Within r²SCAN+rVV10, orthorhombic K$_{3}$Be$_{2}$F$_{7}$ (space group #20) is found to have a magnetic moment of 0.0 μB/atom. orthorhombic SrGe$_{2}$Br$_{6}$ (space group #19) was studied in r²SCAN+rVV10, where its magnetic moment equals 0.0 μB/atom. Within r2SCAN, orthorhombic CsBa$_{2}$LaO$_{4}$ (space group #65) is found to have a magnetic moment of 0.0 μB/atom. Within HSE06, PbCl2-type thorium(IV) sulfide (space group #62) is found to have a magnetic moment of 0.0 μB/atom. Within r2SCAN, tetragonal Nb$_{4}$TcTe$_{4}$ (space group #87) is found to have a magnetic moment of 0.0 μB/atom. Within r²SCAN+rVV10, tetragonal SiS$_{4}$ (space group #141) is found to have a magnetic moment of 0.0 μB/atom. hexagonal ZrPtAl (space group #189) was studied in r2SCAN, where its magnetic moment equals 0.0 μB/atom. triclinic vanadia (V$_{2}$O$_{5}$) (space group #2) was studied in r2SCAN, where its magnetic moment equals 0.0 μB/atom.